Computed values

1. ordered In0.5Al0.5P (P-4m2, tetragonal), Pt_In: HSE06 distance from the Pt atom to its nearest neighbour, P (charge -2) 2.35 Å, displacement of the Pt atom from the lattice site (charge -2) 0.03 Å